Computed values

We ran DFT-PBE on INaPo (space group P4/nmm) and found that its volume is 42.9 Å³/atom. When Pd3PtIn4 (space group Im-3m) is calculated with DFT (r2SCAN), the computed band gap is 0.00 eV.